Task: estimate the r2SCAN+D4 result for LaBiSe3 (P2_1/m).
Answer: formation energy per atom -1.29 eV per atom

Task: estimate the r2SCAN result for Cr4O3(AsO4)2 (P-1).
Answer: formation energy per atom -1.93 eV per atom